## Mn2CoNi in P2/m, (001) plane strained biaxially by +1.2%
DFT-PBEsol results
volume per atom: 10 Å3/atom

## GeSi5C6 in P3m1
DFT (LDA) results
remark: doubtful: it includes the strain energy of another functional's geometry
formation enthalpy: -0.2 eV/atom

## RuCo5 in Amm2
DFT-PBEsol results
magnetization M: 1.1 μ_B/atom

## SnSiSSe3 in P3m1
DFT (LDA) results
remark: doubtful: it includes the strain energy of another functional's geometry
formation enthalpy: -0.4 eV/atom